Calculated properties

Crystal  Space group  Functional  Remark  ΔH_mix relative to Cd3Hg3Se2Te4 (Cm) and Cd3Hg3Se2S4 (Cm) [meV per atom]
Cd3Hg3Se2Te3S  Cm  MS1  doubtful: it includes the strain energy of another functional's geometry  6.454